r2SCAN meta-GGA run on non-crystalline InGaZnO4 formed by cooling at 270 kelvin per picosecond, O atom (bonded to 2 In and 2 Zn; 3.12 Å from the defect) at an O vacancy (charge 0; the missing O was bonded to 1 In and 2 Zn; nearest metals Zn at 1.4 Å, In at 1.7 Å, Zn at 1.8 Å, In at 3.2 Å and Zn at 3.5 Å) (remark: not checked against measurements; a learned potential made the glass; the structure isn't a minimum in HSE06; with the core hole its sign may differ) finished: initial-state O 1s binding-energy shift (relative to its element's mean in the defect-free film) = -0.19 eV, initial-state O 1s binding-energy shift (relative to the same atom without the defect) = 0.04 eV